With BEEF-vdW on rev-vdW-DF2 geometries, we obtain for an ordered monolayer of the thiol C6HF5S (R-SH → RS* + ½ H2, R = pentafluorophenyl) on bare Cu(100) (3.16 molecules per nm², 2 per cell) (remark: not checked against measurements; without the metal adatoms that real thiolates bind) a reaction energy per molecule (from the uncoated surface and the gas, negative if favourable) of -1.35 eV.
Calculations on the elementary step HCN* → CH* + N* on the N-precovered (2.0 per nm²) Si-terminated NbSi₂(101̄2) surface (slab area 1.53 × 10⁻¹⁴ cm² per cell) with harmonic transition-state theory on r²SCAN+rVV10//rev-vdW-DF2 (remark: the same calculation in rev-vdW-DF2 missed its lab check on clean surfaces' barriers; the surface itself rearranges; the search may have missed a lower arrangement of the layer; any barrier to entering the layer is left out) yield a log10 of the reaction probability per collision from the gas (300 °C, if the layer doesn't block it) of 0.0.